First-principles data

compound	symmetry	functional	energy of the lowest competing structure found in a search relative to this crystal (both relaxed with a machine-learning potential, not DFT) [meV/atom]
BaAu3Ga4	P4/mmm	a learned potential	26